Computed values

Within HSE06+TS (on r2SCAN+rVV10's structures), ZrSn2O4 (space group I4/mmm) (scheme: MBD-FI, parts: layers) is found to have an exfoliation energy from HSE06 with the Tkatchenko–Scheffler correction of 49.2 meV/Å^2.
2H-niobium disulfide (space group P6₃/mmc, No. 194) (scheme: MBD-FI, parts: layers) was studied in HSE06+TS (on r2SCAN+rVV10's structures), where its exfoliation energy from HSE06 with the Tkatchenko–Scheffler correction equals 36.6 meV/Å^2.
S1 Sb2 Se2 (space group R-3m, No. 166) (scheme: MBD-FI, parts: layers) was studied in HSE06+TS (on r2SCAN+rVV10's structures), where its exfoliation energy from HSE06 with the Tkatchenko–Scheffler correction equals 15.6 meV/Å^2.